Compound	Symmetry	System	Theory	Remark	Result	experiment
Ga<sub>2</sub>AlAs<sub>3</sub>	Cmc2<sub>1</sub>	-	r2SCAN	-	wavenumber of the lowest-lying optical phonon at the Brillouin zone centre (negative if imaginary) 65.04 cm^-1; directionally averaged lattice thermal conductivity κ<sub>L</sub> at room temperature 32.81 W/(m·K); directionally averaged lattice thermal conductivity at room temperature without isotope scattering 33.32 W/(m·K)	-
Ag<sub>2</sub>HgSiSe<sub>3</sub>Te	Cm	(001) plane strained biaxially by +1.5%, remaining dimensions unchanged	PET-OMat-S (machine-learned potential)	-	wavenumber of the lowest-lying optical phonon at the Brillouin zone centre (negative if imaginary) 22.41 cm^-1	-
K2GeBr4	C2/m	on the lattice of K2SnBr4	PBEsol	-	wavenumber of the lowest-lying optical phonon at the Brillouin zone centre (negative if imaginary) -55.06 cm^-1	-
Ag<sub>2</sub>ZnSnTe<sub>4</sub>	I-4	under biaxial strain of +2.25% in the (001) plane	LDA	-	wavenumber of the lowest-lying optical phonon at the Brillouin zone centre (negative if imaginary) 32.05 cm^-1	-
Mg<sub>2</sub>ScPd<sub>2</sub>	C2/m	under uniaxial strain of +1.6% in the [001] direction	r2SCAN	-	wavenumber of the lowest-lying optical phonon at the Brillouin zone centre (negative if imaginary) 84.99 cm^-1	-
WC-type niobium(III) nitride	-	uniaxial [11-20] strain of -3%, laterally clamped	PET-OMat-S (machine-learned potential)	-	wavenumber of the lowest-lying optical phonon at the Brillouin zone centre (negative if imaginary) 535.7 cm^-1	-
TiIn<sub>3</sub>	I4/mmm	-	HSE06	-	wavenumber of the lowest-lying optical phonon at the Brillouin zone centre (negative if imaginary) 79.20 cm^-1	-
Ta<sub>4</sub>Au	I4/m	(110) plane strained biaxially by +2%, remaining dimensions unchanged	EAM (force field)	doubtful: it relaxed to a cell whose proportions differ from the given one's by over 8%	wavenumber of the lowest-lying optical phonon at the Brillouin zone centre (negative if imaginary) 81.89 cm^-1	-
TaNb<sub>3</sub>C<sub>4</sub>	Pm-3m	-	PBEsol	-	wavenumber of the lowest-lying optical phonon at the Brillouin zone centre (negative if imaginary) 171.6 cm^-1	-
WPtAl	P4/nmm	-	EAM (force field)	-	wavenumber of the lowest-lying optical phonon at the Brillouin zone centre (negative if imaginary) 50.45 cm^-1	-
SiBr<sub>2</sub>Cl	C2/m	P = 0.5 GPa	MACE-MPA-0+D3(BJ) (machine-learned potential)	-	wavenumber of the lowest-lying optical phonon at the Brillouin zone centre (negative if imaginary) 29.00 cm^-1	-
CaGe2O5	P-1	-	rigid-ion Morse (force field)	doubtful	wavenumber of the lowest-lying optical phonon at the Brillouin zone centre (negative if imaginary) 80.51 cm^-1	-
SrCa<sub>3</sub>S<sub>4</sub>	P4/mmm	under uniaxial strain of +1.5% in the [110] direction	HSE06	-	wavenumber of the lowest-lying optical phonon at the Brillouin zone centre (negative if imaginary) 74.17 cm^-1	-
RbKNaP	F-43m	-	MACE-MPA-0 (machine-learned potential)	-	wavenumber of the lowest-lying optical phonon at the Brillouin zone centre (negative if imaginary) 86.69 cm^-1	-
Ag<sub>2</sub>CdSiS<sub>2</sub>Se<sub>2</sub>	Fmm2	-	r2SCAN	-	wavenumber of the lowest-lying optical phonon at the Brillouin zone centre (negative if imaginary) 30.79 cm^-1	-
Ni<sub>2</sub>CuAl	I4/mmm	(001) plane strained biaxially by +1%, remaining dimensions unchanged	r2SCAN	-	wavenumber of the lowest-lying optical phonon at the Brillouin zone centre (negative if imaginary) 190.9 cm^-1	-
MnMoF<sub>6</sub>	R-3	-	r2SCAN	doubtful: the run may have ended in a false, metastable or unconverged electronic or spin state	wavenumber of the lowest-lying optical phonon at the Brillouin zone centre (negative if imaginary) -826.3 cm^-1	-
YNbSe<sub>4</sub>	C2/c	under biaxial strain of +1% in the (010) plane	PBEsol	-	wavenumber of the lowest-lying optical phonon at the Brillouin zone centre (negative if imaginary) 43.74 cm^-1	-
TlCdInCl<sub>6</sub>	P312	-	PBEsol	-	wavenumber of the lowest-lying optical phonon at the Brillouin zone centre (negative if imaginary) 33.17 cm^-1; relative permittivity ε<sub>r</sub> (electronic contribution, averaged over directions) 3.454; n<sub>∞</sub> (orientational average) 1.858; birefringence (n<sub>e</sub> − n<sub>o</sub>) -0.034	-
Cu2Ga2Se3Te	C2	+2.4% shear strain between [100] and [010]	SevenNet-l3i5 (machine-learned potential)	-	wavenumber of the lowest-lying optical phonon at the Brillouin zone centre (negative if imaginary) 58.17 cm^-1	-
La<sub>3</sub>Al<sub>2</sub>	Immm	-	r2SCAN	-	wavenumber of the lowest-lying optical phonon at the Brillouin zone centre (negative if imaginary) -42.24 cm^-1	-
InSn	P4/mmm	under uniaxial strain of +2% in the [100] direction	PBEsol	doubtful: the k-mesh, or the interpolation on it, may be too coarse	wavenumber of the lowest-lying optical phonon at the Brillouin zone centre (negative if imaginary) 26.67 cm^-1	-
lanthanum zirconium oxide	C2/m	-	r2SCAN	-	wavenumber of the lowest-lying optical phonon at the Brillouin zone centre (negative if imaginary) 84.44 cm^-1; directionally averaged lattice thermal conductivity κ<sub>L</sub> at room temperature 4.981 W/(m·K); directionally averaged lattice thermal conductivity at room temperature without isotope scattering 4.988 W/(m·K)	La2Zr2O7 (pyrochlore, Fd-3m): thermal conductivity 1.56 W/(m K)
CdTiBr<sub>6</sub>	R-3	-	PBEsol	-	wavenumber of the lowest-lying optical phonon at the Brillouin zone centre (negative if imaginary) 37.34 cm^-1; relative permittivity ε<sub>r</sub> (electronic contribution, averaged over directions) 7.266; n<sub>∞</sub> (orientational average) 2.696	-